Within r2SCAN+rVV10, one Cr atom on free-standing pristine monolayer 1H-MoTe2 (where it lands) is found to have a Bader effective charge of Cr, positive for electron loss of 0.50 e, a Hirshfeld magnetic moment of Cr of 4.79 Bohr magnetons, a net spin moment of 6 Bohr magnetons and a distance of closest approach between Cr and Te atoms of 2.75 angstrom. Interstitial Cr at the extrinsic stacking fault on (111) in Si (Fd-3m) (charge +1) was studied in DFT-r2SCAN, where its net Bader charge on Cr at the most stable site in or next to the fault equals 0.76 e, its nearest-neighbor distance of Cr at the lowest-energy site in or adjacent to the fault equals 2.469 angstrom, its net atomic charge of Cr from Bader analysis, far from the fault equals 0.76 e and its nearest-neighbor distance of Cr far from the fault equals 2.471 angstrom. Within r2SCAN on r2SCAN+rVV10 geometries, a Cr atom (bonded to 6 C, and to 2 Al of the surface) of intact adsorbed Cr(CO)6 on bare, unpassivated (110) RuAl (adsorbed at an areal density of 1.00/nm²) (remark: at best metastable, as a reacted form is lower) is found to have a ground-state q_Bader(Cr) of 1.05 e, a Bader charge on Cr in the core-hole state, including the charge of the hole of 0.79 e and a change in adsorbate Bader electron population from the ground state to the core-hole state (overestimates electron transfer) of 0.96. Within r2SCAN+rVV10, one chromium atom on an unsupported 1H-WSe2 monolayer with two neighbouring selenium vacancies on the upper side (initial adsorption site, atom arriving from below) is found to have a Bader effective charge of Cr, positive for electron loss of 0.83 e, a Hirshfeld magnetic moment of Cr of 4.39 Bohr magnetons, a net spin moment of 4 Bohr magnetons, a distance of closest approach between Cr and Se atoms of 2.48 angstrom and a distance of closest approach between Cr and W atoms of 3.11 angstrom.